Computed values

r2SCAN meta-GGA gives N_O in low-density a-InGaZnO4 (5.24 g/cm³) (O site, originally CN = 3 with r(O–Ga) = 1.86, 1.88 Å and r(O–Zn) = 2.04 Å) (remark: a learned potential made the glass; not checked against measurements, and a related check on crystals missed; the RPA puts such levels lower in energy; one site in one model) a (+/-) transition level below the conduction band of 0.76 eV.